Computed values

We ran r2SCAN meta-GGA on the recoil ejection of S from the surface of monolayer of WS2 (kick 50° from the outward normal at a random open azimuth to the S atom, which has 3 S-W bonds to the surface and is outermost, 1.39 nm² cell at 0 K) and found that its mean length of its S-W bonds to the surface (before the kick) is 2.40 Å, its Bader charge of the kicked S (before the kick) is -0.63 e and its mean Bader charge of the W bonded to it (before the kick) is 1.25 e.